{"formula": "alpha-Al2O3", "sg": "R-3c", "case": "Pb on Al's site, charge -1, atom: Pb with 6 O at 2.19 to 2.47 Å, part of the defect", "xc": "HSE06 ΔSCF on r²SCAN geometries", "remark": "such values missed their lab check, which had only other elements; the frozen core may make Pb's shifts too large", "Pb 4f BE shift referenced to the lead-on-aluminum defect with charge +1 [eV]": -2.86}